Q: What does HSE give for P substituting for Si in α-quartz SiO$_2$ (space group #154) (net spin 1 μB at charge 0 and 0 μB at charge -1, in a metastable form at charge -1) (remark: one charge is never the lowest (negative U); such barriers missed their lab check, and real ones can be far lower)?
A: The Marcus capture barrier (electron capture at charge 0) is 0.00 eV and the Marcus capture barrier (hole capture at charge -1) is 1.60 eV.

Q: What does r²SCAN+rVV10 give for MoOCl4 adsorbed on a full inhibitor layer of butylphosphonic acid (bound by BuPO3H2 → PC4H10O3* + ½ H2; 5.4 per nm²) on W(110) (clean surface) (1.48 nm² cell) (remark: the adsorbed precursor is ionized, so this holds only at about one per cell)?
A: The shortest distance from the molecule's Cl to an inhibitor's H is 2.55 Å, the height of the precursor's Mo above the undisturbed layer's top heavy atom is 0.7 Å and the net Bader charge of the adsorbed molecule is -0.88 e.

Task: estimate the GGA-PBEsol result for orthorhombic Pd$_2$Al (space group #62) (r2SCAN structure, axes b < a < c).
Answer: product ρλ of resistivity and mean free path (constant mean free path, along a) 20.6 ×10⁻¹⁶ Ω m², product ρλ of resistivity and mean free path (constant mean free path, along b) 11.4 ×10⁻¹⁶ Ω m², product ρλ of resistivity and mean free path (constant mean free path, along c) 10.8 ×10⁻¹⁶ Ω m² and product ρλ of resistivity and mean free path (constant mean free path, from the conductivity's mean over directions) 13.1 ×10⁻¹⁶ Ω m²

Task: estimate the r²SCAN+rVV10//rev-vdW-DF2 result for adsorbed O$_2$ on N/Ti-terminated TiN(100) (remark: the same calculation in rev-vdW-DF2 missed its lab check on binding energies).
Answer: harmonic free energy of adsorption at 10 Pa (200 °C) -1.95 eV, harmonic free energy of adsorption at 10 Pa (300 °C) -1.69 eV and harmonic free energy of adsorption at 10 Pa (400 °C) -1.44 eV

Q: What does rev-vdW-DF2//r²SCAN+rVV10 give for the etch reaction LaF3(s) + 2 H(Me2amd)(g) → LaF(Me2amd)2(g) + 2 HF(g) (Me2amd = N,N'-dimethylacetamidinate) of periodic bulk crystal of LaF$_3$ (space group P-3c1) (remark: only r2SCAN+rVV10 has a lab check's verdict)?
A: The overall reaction energy per atom removed is 4.97 eV.

Q: What does optB88-vdW//rev-vdW-DF2 give for cyclo[CCHCHCHCH](ads) → CHCHCHCHC(ads) on Ru(10-15) (remark: the same calculation in rev-vdW-DF2 missed its lab check)?
A: The activation barrier from the adsorbed reactant is 0.78 eV.

Task: estimate the HSE06 on r²SCAN geometries result for an O atom (bonded to 3 In and 1 Zn; 2.89 Å from the defect) at an O vacancy holding two H (charge 0; as two H on metals; the missing O was bonded to 2 In and 2 Zn; nearest metals In at 2.2 Å, In at 2.2 Å, Zn at 2.6 Å, Zn at 3.1 Å and In at 3.7 Å) in amorphous In-Ga-Zn oxide (In:Ga:Zn = 2:1:2) (remark: such values missed their lab check; a learned potential made the glass).
Answer: quadrupole coupling C_Q of ¹⁷O -3.54 MHz

Task: estimate the RPBE on rescaled rev-vdW-DF2 geometries result for S in place of one Cu atom 2.1 Å below the Cu(111) surface (remark: the same calculation in rev-vdW-DF2 missed its lab check on pure metals).
Answer: substitution energy (S taken from gaseous H2S minus H2, Cu returned to solid Cu) 1.03 eV and segregation energy (from the like site 4.1 Å deep, negative if this site is favored) -0.07 eV

Task: estimate the RPBE//rev-vdW-DF2 result for SiF$_2$N(CH$_3$)$_2$ adsorbed on the Si-terminated NbSi$_2$(10-12) surface (remark: the same calculation in rev-vdW-DF2 missed its lab check).
Answer: formation energy (against CH4(g), NH3(g), SiH4(g), HF(g) and H2(g)) -0.90 eV

Q: What does RPBE//rev-vdW-DF2 give for dissociation of adsorbed TaI$_3$ into TaI$_2$* and I* on Al-terminated Al$_3$Ta(110)?
A: The activation barrier from the adsorbed reactant is 0.31 eV.

Q: What does r²SCAN + transition-state theory give for interstitial H in amorphous In-Ga-Zn oxide (In:Ga:Zn = 5:1:3) (168-atom sample no. 3) (remark: a learned potential made the glass; the activation energy is too high, to judge by measurements)?
A: The log10 of the defect's diffusivity in cm²/s (charge +1, at 100 °C) is -17.9, the log10 of the defect's diffusivity in cm²/s (charge +1, at 200 °C) is -14.5, the log10 of the defect's diffusivity in cm²/s (charge +1, at 300 °C) is -12.3 and the log10 of the defect's diffusivity in cm²/s (charge +1, at 400 °C) is -10.7.

Task: estimate the RPBE//rev-vdW-DF2 result for the reaction MoH(Cp)* → MoH* + (Cp)* on Si-terminated tetragonal MoSi2(112) (remark: this method puts whole depositions too far uphill; the surface itself rearranges).
Answer: reaction energy (each species adsorbed separately) 1.56 eV

Q: What does scalar-relativistic MP2 give for an isolated system of one neutral hydrogen atom and one neutral argon atom (lowest electronic state found, relative to the separate atoms) (remark: not checked against measurements)?
A: The interaction energy (1.2 Å apart) is 3.859 eV, the interaction energy (1.3 Å apart) is 2.954 eV, the interaction energy (1.4 Å apart) is 2.270 eV, the interaction energy (1.5 Å apart) is 1.743 eV, the interaction energy (1.6 Å apart) is 1.336 eV and the interaction energy (1.8 Å apart) is 0.773 eV.

Q: What does LDA give for tetragonal P42/nmc HfO$_2$ with Sc substituting 6.25% of the cation sites and F substituting 3.12% of the anion sites (stress-free, one quasi-random Hf30Sc2O62F2 cell) (remark: not checked against measurements)?
A: The shortest edge of the pseudocubic cell is 5.008 Å, the middle edge of the pseudocubic cell is 5.009 Å and the longest edge of the pseudocubic cell is 5.107 Å.

Q: What does r²SCAN give for a neutral O vacancy in tetragonal IrO$_2$ (space group #136) (removed O referred to the pure element) (remark: not checked against measurements)?
A: The formation energy is 3.60 eV.

Q: What does GGA-PBEsol give for the Σ3 (110)/(114)[1-10] asymmetric tilt grain boundary in fcc Al (remark: the same calculation in r2SCAN missed its lab check)?
A: The grain boundary energy is 0.296 J/m².

Task: estimate the ωB97M-V/SMD//B3LYP-D4 with no outer waters result for the aqueous [Zn(C$_2$H$_8$N$_2$)(H$_2$O)$_4$]²⁺ ion (octahedral, singlet, ligand bound by 2 amine N; ligand, in any protonation state: ethylenediamine).
Answer: lowest Wiberg bond order from Zn to the ligand's amine N 0.15, highest Wiberg bond order from Zn to the ligand's amine N 0.16, lowest Wiberg bond order from Zn to water 0.09 and highest Wiberg bond order from Zn to water 0.10

Task: estimate the r²SCAN+rVV10//rev-vdW-DF2 result for the surface reaction Al(CH$_3$)$_3$Br* + TiBr$_3$* ⟶ Al(CH$_3$)$_2$Br* + Ti(CH$_3$)Br$_3$* on the Al-terminated Al$_3$Ti(110) slab (remark: the same calculation in rev-vdW-DF2 missed its lab check; may include the slab's own magnetism; the program warned about an electronic state; close to its periodic image, so may depend on the cell's size; the saddle is only one stage's, and another may be higher; DFT didn't follow the whole path).
Answer: activation barrier from the separately adsorbed reactants 0.18 eV

Task: estimate the scalar-relativistic r²SCAN result for an isolated system of one neutral nitrogen atom and one neutral lead atom (lowest electronic state found, head-on collision, by centre-of-mass energy) (remark: not checked against measurements).
Answer: distance of closest approach (at 1000 eV) 0.4873 Å and distance of closest approach (at 3000 eV) 0.3251 Å

Task: estimate the ωB97M-V//ωB97X-D3(BJ) result for the reactant complex of the gas-phase oxidative addition Ru(CO)3 + H2O → RuH(OH)(CO)3 (singlet) (remark: not checked against measurements).
Answer: enthalpy at 298 K relative to the separated reactants -91.7 kJ/mol

Task: estimate the scalar-relativistic r²SCAN result for an isolated system of one neutral iron atom and one neutral osmium atom (lowest electronic state found, spin-unrestricted).
Answer: net number of unpaired spins (0.7 Å apart) 4, net number of unpaired spins (0.8 Å apart) 4, net number of unpaired spins (0.9 Å apart) 4, net number of unpaired spins (1 Å apart) 4, net number of unpaired spins (1.1 Å apart) 2 and net number of unpaired spins (1.2 Å apart) 2

Task: estimate the PBEsol on rescaled r²SCAN geometries result for mode I cleavage on (100) in cubic CoSi$_2$ (space group #225) (fluorite-type structure, with a stepped cut in a cell of 5.31 × 5.31 Å) (remark: not checked against measurements; may be of another magnetic state).
Answer: relaxed work of separation (both faces together, for the lowest structure found in r2SCAN) 5.12 J/m²

Task: estimate the HSE06 at r²SCAN's lattice result for a substitutional Al dopant neighboring interstitial O in diamond cubic Si (space group #227) (charge +1, C2v symmetry, local vibrational mode: the 3rd highest of 3).
Answer: harmonic wavenumber (64-site cell, one k-point) 559 cm-1

Task: estimate the HISS + one-dimensional multiphonon theory with HSE06 coupling result for a C vacancy in 4H-SiC (on the quasi-cubic site of C, net spin 0 μB at charge +2 and 1 μB at charge +1) (remark: the carrier changes its orbital on the way; such values missed their lab check badly, and real capture can be far faster).
Answer: direct multiphonon capture cross-section at 300 K (hole capture at charge +1) 9.7e-23 cm²